Calculated properties

Bi2SnSe4 (R-3m) / r2SCAN+rVV10 / maximum phonon wavenumber 179 cm-1 / average phonon frequency ⟨ω⟩ 99 cm-1 / equivalent Debye temperature for the first phonon frequency moment 190 K / widest phononic band gap 0 cm-1 / zero-point energy correction 18.4 meV per atom / specific heat at constant volume at 298 K 0.200 J/g·K